Calculated properties

Calculations on the aqueous oxidation of the Ge-Ge bond of Ge(OGeH3)2(GeH3)-GeH3 (a cluster model of germanium under its native oxide) by peracetic acid (3 further explicit waters, etchant at 1 mol/L, multistep oxidation) with ωB97M-V/SMD//B3LYP-D4 (remark: this method missed its lab check; probably too high, as this functional overestimates saddles with a long O-O bond) yield an electronic energy of the second transition state relative to the separated reactants (2 Ge-O bonds form, Ge-Ge breaks and O-O breaks) of 38.7 kJ/mol. Calculations on Ge–Ge bond scission by HF$_2$⁻ in water for the germanium model cluster GeH$_2$(GeH$_3$)–GeH$_3$ (4 further explicit waters, etchant at 1 mol/L, direct path with no adduct) with ωB97M-V/SMD//B3LYP-D4 (remark: this method missed its lab check; the vibrations don't confirm a saddle) yield a ΔE$_{elec}$ of the H-transfer transition state TS2 vs. separated reactants of 97.5 kJ/mol.